{"formula": "a shorted capacitor of polar (Pca21) ZrO2 (111) between Ru(0001) electrodes", "case": "6 cation planes thick, hcp Ru strained to fit the film, abrupt single-domain model, polarization counted from cubic fluorite, with 1/2 N added for each outermost cation at its top interface, polarized toward the top interface, at the interface that the polarization points toward", "xc": "r²SCAN+rVV10", "remark": "not checked against measurements", "number of contacts per unit area between film N and electrode Ru atoms [per nm²]": 13.1, "smallest interatomic separation between film-side N and electrode-side Ru [Å]": 1.92, "mean contact distance d(N_film–Ru_electrode) [Å]": 2.01, "number of contacts per unit area between film O and electrode Ru atoms [per nm²]": 6.6, "smallest interatomic separation between film-side O and electrode-side Ru [Å]": 2.15, "mean contact distance d(O_film–Ru_electrode) [Å]": 2.17}